Simulation summary

We ran LAK on r2SCAN geometries on an O atom (bonded to 2 Ga and 1 Zn; 3.15 Å from the defect) at interstitial H (charge -1; as H on metal; nearest metals Zn at 1.7 Å, Zn at 1.8 Å, Ga at 3.0 Å, Ga at 3.1 Å and Ga at 3.1 Å) in a-Ga-Zn-O (cation ratio Ga:Zn = 1:1) (remark: such values missed their lab check; a learned potential made the glass; usually not the lowest form at this charge) and found that its ¹⁷O quadrupolar coupling constant C_Q is 4.56 MHz.

When an O atom (bonded to 1 In and 2 Ga; 3.02 Å from the defect) at interstitial H (charge +1; as a hydroxyl; nearest metals Ga at 2.4 Å, In at 2.6 Å, In at 2.7 Å, In at 3.0 Å and Ga at 3.1 Å) in a-In-Ga-O (cation ratio In:Ga = 1:2) is calculated with HSE06 on r2SCAN geometries (remark: such values missed their lab check; a learned potential made the glass), the ¹⁷O quadrupolar coupling constant C_Q is 5.08 MHz.